First-principles data

compound & method & strongest Raman line [cm-1] & strongest Raman line percent of area & strongest Raman line efficiency [×10⁻⁹ per cm per sr] & total Raman efficiency [×10⁻⁹ per cm per sr] & mean electronic permittivity \\
\hline
perovskite BaHfS$_{3}$ & r2SCAN & 140 & 21 & 450 & 2200 & 7.61 \\